DFT results

LDA predicts that rock-salt potassium chloride (space group No. 225) has an aggregate compressional wave velocity V<sub>P</sub> of 4.275 km/s, a S-wave velocity of the polycrystalline material of 2.315 km/s and a Debye characteristic temperature from elastic data of 252.8 K. In experiments on it, the longitudinal speed of sound is 3.929 km/s (rock salt, single crystal, 298 K, Hill average of single-crystal elastic constants, ultrasonic pulse), the transverse speed of sound is 2.18 km/s (sylvite, isotropic polycrystalline average) and the Debye temperature is 235 K (limit as T approaches 0 K).
PBE gives fluorite-type nickel disilicide a calculated energy gap of 0.00 eV.